Relaxed structures from a DFT study of Ir on Ga's site in GaAs (F-43m)

They can include metastable forms, forms that only their symmetry keeps from distorting, and reference structures, such as a clean host or a free molecule. Many lattices were held, and may come from another functional. Learned potentials proposed many of the starting structures, and made any amorphous part.

A supercell with the defect (108 As, 107 Ga and 1 Ir atoms), relaxed in HSE06:
216
Lattice="0 0 -17.0037 17.0042 0 0 0 -17.0043 0" pbc="T T T"
Ga 2.835 -8.506 -17
Ga 0.01 -5.67 -16.994
Ga 5.668 -5.668 -16.997
Ga 2.843 -2.846 -16.969
Ga 8.507 -2.834 -17
Ga 5.668 -0.01 -16.994
As 1.361 -15.774 -15.639
As 7.087 -15.591 -15.586
As 12.77 -15.587 -15.602
As 4.215 -12.793 -15.594
As 9.924 -12.756 -15.589
As 15.585 -12.765 -15.602
As 1.416 -9.925 -15.588
As 7.078 -9.934 -15.591
As 12.755 -9.923 -15.589
As 4.26 -7.097 -15.583
As 9.933 -7.079 -15.591
As 15.591 -7.088 -15.585
As 1.439 -4.277 -15.565
As 7.096 -4.259 -15.583
As 12.793 -4.217 -15.593
As 4.274 -1.438 -15.566
As 9.926 -1.415 -15.589
As 15.778 -1.373 -15.631
Ga 14.236 -16.998 -14.22
Ga 5.662 -14.18 -14.172
Ga 11.347 -14.176 -14.176
Ga 16.997 -14.231 -14.221
Ga 2.83 -11.35 -14.175
Ga 8.503 -11.343 -14.173
Ga 14.175 -11.345 -14.175
Ga 0.004 -8.506 -14.169
Ga 5.673 -8.515 -14.168
Ga 11.342 -8.503 -14.172
Ga 2.85 -5.691 -14.155
Ga 8.514 -5.672 -14.168
Ga 14.179 -5.664 -14.171
Ga 5.69 -2.849 -14.155
Ga 11.351 -2.829 -14.175
Ga 2.845 -0.035 -14.157
Ga 8.507 -0.003 -14.17
Ga 0.038 -2.854 -14.149
As 4.252 -15.595 -12.753
As 9.926 -15.589 -12.758
As 1.411 -12.792 -12.789
As 7.081 -12.758 -12.758
As 12.756 -12.757 -12.756
As 4.249 -9.931 -12.756
As 9.919 -9.92 -12.759
As 15.589 -9.925 -12.758
As 7.09 -7.09 -12.753
As 12.757 -7.082 -12.758
As 9.931 -4.248 -12.756
As 12.793 -1.411 -12.788
As 15.593 -15.593 -12.749
As 1.421 -7.097 -12.744
As 4.261 -4.26 -12.743
As 15.594 -4.256 -12.748
As 1.439 -1.439 -12.725
As 7.096 -1.42 -12.745
Ga -0.001 -11.359 -11.356
Ga 11.359 0.001 -11.356
Ga 2.832 -14.18 -11.341
Ga 8.502 -14.175 -11.342
Ga 14.172 -14.172 -11.337
Ga 5.668 -11.342 -11.337
Ga 11.336 -11.337 -11.343
Ga 2.837 -8.514 -11.331
Ga 8.505 -8.505 -11.336
Ga 14.174 -8.502 -11.341
Ga 0.008 -5.671 -11.333
Ga 5.675 -5.675 -11.329
Ga 11.342 -5.667 -11.337
Ga 2.85 -2.85 -11.312
Ga 8.514 -2.836 -11.332
Ga 14.179 -2.833 -11.34
Ga 0.01 -0.01 -11.336
Ga 5.669 -0.007 -11.336
As 1.419 -15.591 -9.917
As 7.081 -15.589 -9.924
As 12.756 -15.589 -9.921
As 4.246 -12.758 -9.923
As 9.915 -12.751 -9.928
As 15.588 -12.756 -9.921
As 1.413 -9.933 -9.926
As 7.083 -9.92 -9.921
As 12.751 -9.915 -9.927
As 4.251 -7.09 -9.914
As 9.92 -7.083 -9.921
As 15.588 -7.082 -9.922
As 1.421 -4.26 -9.907
As 7.09 -4.25 -9.914
As 12.757 -4.246 -9.922
As 4.26 -1.421 -9.907
As 9.933 -1.413 -9.926
As 15.591 -1.419 -9.917
Ga 0.002 -14.172 -8.502
Ga 5.664 -14.174 -8.503
Ga 11.33 -14.169 -8.512
Ga 2.832 -11.342 -8.502
Ga 8.499 -11.336 -8.505
Ga 14.169 -11.331 -8.512
Ga 0.001 -8.495 -8.509
Ga 5.668 -8.505 -8.499
Ga 11.336 -8.5 -8.505
Ga 2.837 -5.673 -8.489
Ga 8.505 -5.668 -8.499
Ga 14.174 -5.663 -8.503
Ga 0.004 -2.835 -8.498
Ga 5.673 -2.836 -8.489
Ga 11.342 -2.832 -8.501
Ga 2.835 -0.003 -8.498
Ga 8.495 -0.001 -8.509
Ga 14.172 -0.001 -8.502
As 4.247 -15.589 -7.08
As 9.904 -15.583 -7.099
As 15.585 -15.585 -7.085
As 1.415 -12.754 -7.082
As 7.077 -12.751 -7.089
As 12.744 -12.745 -7.1
As 4.245 -9.919 -7.085
As 9.914 -9.914 -7.09
As 15.582 -9.903 -7.101
As 1.413 -7.079 -7.071
As 7.083 -7.082 -7.084
As 12.751 -7.077 -7.089
As 4.248 -4.248 -7.072
As 9.919 -4.245 -7.084
As 15.589 -4.247 -7.079
As 1.415 -1.415 -7.079
As 7.078 -1.413 -7.07
As 12.755 -1.414 -7.082
Ga 11.316 -17 -5.688
Ga 17.001 -17 -5.665
Ga 2.83 -14.175 -5.661
Ga 8.492 -14.169 -5.673
Ga 14.159 -14.159 -5.683
Ga 5.662 -11.336 -5.668
Ga 11.331 -11.331 -5.673
Ga 17 -11.314 -5.69
Ga 2.832 -8.502 -5.662
Ga 8.499 -8.499 -5.668
Ga 14.169 -8.492 -5.673
Ga 5.668 -5.667 -5.661
Ga 11.336 -5.661 -5.668
Ga 2.829 -2.828 -5.654
Ga 8.503 -2.831 -5.661
Ga 14.175 -2.829 -5.66
Ga -0.001 -5.649 -5.646
Ga 5.648 0.001 -5.645
As 12.717 -15.569 -4.288
As 9.905 -12.745 -4.259
As 15.568 -12.713 -4.291
As 7.077 -9.915 -4.253
As 12.744 -9.904 -4.26
As 9.915 -7.077 -4.253
As 1.404 -15.584 -4.241
As 7.082 -15.589 -4.247
As 4.248 -12.756 -4.248
As 1.415 -9.922 -4.25
As 4.246 -7.08 -4.246
As 15.588 -7.083 -4.248
As 1.41 -4.216 -4.212
As 7.081 -4.245 -4.246
As 12.756 -4.248 -4.248
As 4.215 -1.411 -4.211
As 9.924 -1.414 -4.248
As 15.585 -1.404 -4.239
Ga 14.129 -16.982 -2.879
Ga 16.987 -14.12 -2.886
Ga 2.779 -16.997 -2.772
Ga 5.666 -14.172 -2.832
Ga 11.322 -14.16 -2.844
Ga 2.83 -11.344 -2.829
Ga 8.492 -11.331 -2.835
Ga 14.159 -11.32 -2.845
Ga 0.002 -8.503 -2.832
Ga 5.664 -8.501 -2.83
Ga 11.33 -8.492 -2.835
Ga 2.832 -5.663 -2.824
Ga 8.501 -5.663 -2.83
Ga 14.171 -5.667 -2.833
Ga 5.662 -2.832 -2.824
Ga 11.347 -2.828 -2.828
Ga 16.995 -2.782 -2.772
Ga 8.503 -0.001 -2.831
As 15.507 -15.494 -1.514
As 4.253 -15.594 -1.411
As 9.92 -15.585 -1.419
As 1.403 -12.765 -1.419
As 7.083 -12.757 -1.416
As 12.718 -12.718 -1.436
As 4.247 -9.925 -1.416
As 9.905 -9.905 -1.422
As 15.585 -9.919 -1.42
As 1.419 -7.088 -1.413
As 7.081 -7.08 -1.416
As 12.756 -7.083 -1.416
As 4.25 -4.251 -1.409
As 15.594 -4.256 -1.41
As 9.926 -4.246 -1.416
As 7.087 -1.418 -1.413
As 12.769 -1.403 -1.417
As 1.357 -1.363 -1.233
Ir 16.874 -16.884 -0.115
Ga 11.341 -17.001 -0.004
Ga 2.779 -14.234 -0.007
Ga 8.503 -14.173 0.001
Ga 14.129 -14.129 -0.022
Ga 5.648 -11.359 -0.001
Ga 11.317 -11.317 -0.005
Ga 17 -11.339 -0.004
Ga 8.495 -8.495 0.001
Ga 14.172 -8.503 0.001
Ga 11.359 -5.649 -0.001
Ga 14.234 -2.782 -0.004
